Calculated properties

- tetragonal calcium chloride (101), slab thickness = 13.9 Å: HSE06 hybrid DFT computed electronic band gap 6.36 eV; vs expt.: bulk CaCl2 (Pnnm): band gap 10.5 eV (single crystal, XPS and quantum yield)
- Co2HfSi2 in I4/mmm, Ir substituting for Hf, 11.1% Ir: HSE06 hybrid DFT density of electronic states g(E) within roughly 0.4 eV on either side of the Fermi level 0.297 states/eV per atom
- CaMg8Al4 in C2/m: revTPSS density of electronic states g(E) within roughly 0.4 eV on either side of the Fermi level 0.401 states/eV per atom
- BeCd2SeTe2 (100) in I-4m2, slab thickness = 6.4 Å: PET-OMat-S (machine-learned potential) surface energy 0.27 J/m2
- IrPtGe4 (110) in I4_1/amd, slab thickness = 4.2 Å: r2SCAN meta-GGA average nearest-neighbor distance 2.485 Å, extent of the slab's atomic coordinates along the surface normal 2.177 Å, shortest interatomic distance d_min 2.414 Å
- InAl7P6As2 in Cm, selenium substituting for arsenic (Se_As) (site 1 of 2), 1 in every 4 substituted: HSE06 hybrid DFT computed widest band gap in the vicinity of the Fermi level 1.785 eV, computed occupied-unoccupied gap 0.000 eV
- Cd3ZnS2Te2 (11-20) in P3m1, slab thickness = 4.3 Å: PBEsol+D3(BJ) E_vac − E_VBM 5.86 eV
- 1T-niobium disulfide in P-3m1, zinc substituting for niobium (Zn_Nb), 1 in every 9 substituted: rVV10 density of electronic states g(E) within roughly 0.4 eV on either side of the Fermi level 0.472 states/eV per atom
- rock-salt yttrium antimonide (001), slab thickness = 15.3 Å: PET-OMat-S (machine-learned potential) surface energy 0.52 J/m2
- MgNiSn2 in Cmmm: MACE-MPA-0 (machine-learned potential) arithmetic mean of the Voigt and Reuss shear moduli 27.32 GPa, modulus of elasticity (Hill average) 71.02 GPa, Poisson's ratio (Voigt–Reuss–Hill average) 0.300, longitudinal sound speed in the polycrystalline material 3.947 km s⁻¹, aggregate shear-wave velocity V_S 2.110 km s⁻¹, elastic Debye temperature θ_D 251.6 K
- NiTe (nickel(II) telluride) in R3m, (11-20) surface plane, slab thickness = 10.3 Å: HSE06 hybrid DFT work function φ 4.98 eV
- Sr5Pd2In in Fmmm, lanthanum substituting for strontium (La_Sr) (3-fold site), 1 in every 20 substituted: r2SCAN meta-GGA substitution energy E_sub -0.08 eV
- VWSi4 in P4/mmm: DFT-LDA (remark: doubtful: it includes the strain energy of another functional's geometry) heat of formation -0.48 eV per atom
- Sr3Al2O6 in I4/mmm: MACE-MPA-0 (machine-learned potential) mean atomic volume 13.2 Å³/atom
- zinc-blende cadmium selenide, platinum substituting for cadmium (Pt_Cd), 1 in every 16 substituted: HSE06 hybrid DFT (remark: doubtful: it includes the strain energy of another functional's geometry) substitution energy E_sub 3.43 eV
- Ta2NbSi3C6 in P3m1: r²SCAN+SOC density of electronic states g(E) within roughly 0.4 eV on either side of the Fermi level 0.196 states/eV per atom
- 1T-tantalum disulfide, ruthenium substituting for tantalum (Ru_Ta), x_Ru = 25%: optB88-vdW density of electronic states g(E) within roughly 0.4 eV on either side of the Fermi level 0.292 states/eV per atom
- InGa3N4 in Pmm2: r2SCAN meta-GGA a-axis lattice constant 3.256 Å, unit-cell edge length b 6.553 Å, c-axis length 4.622 Å
- TiMnTe8 in P422: r2SCAN meta-GGA (remark: doubtful) arithmetic mean of the Voigt and Reuss shear moduli 9.06 GPa, modulus of elasticity (Hill average) 24.32 GPa, highest phonon frequency at q = 0 for the cell used in the calculation 214.2 1/cm, energy relative to the composition-weighted average of TiTe4 and MnTe4 in their P4/mcc forms 8.568 meV per atom, Poisson's ratio (Voigt–Reuss–Hill average) 0.342
- TiAu3Zn2 in P4/mmm: r2SCAN meta-GGA density of electronic states g(E) within roughly 0.2 eV on either side of the Fermi level 0.430 states/eV per atom, spin polarisation in the vicinity of the Fermi level 9.23 %, maximum local spin moment 0.858 μB
- Ba2AuSi in R3m: DFT (PBEsol) mean atomic volume 37.2 Å³/atom
- Ti3CuAg2S8 in R-3m: N12 computed electronic band gap 0.00 eV
- NaCl-type tin selenide, arsenic substituting for selenium (As_Se), 1 in every 16 substituted: TM (remark: doubtful: it includes the strain energy of another functional's geometry) substitution energy E_sub 0.77 eV
- LiAgHgBr4 in I-4: HSE06 hybrid DFT arithmetic mean of the Voigt and Reuss shear moduli 4.68 GPa, modulus of elasticity (Hill average) 12.27 GPa, C11 14.76 GPa, C12 9.84 GPa, C13 8.82 GPa, C33 13.10 GPa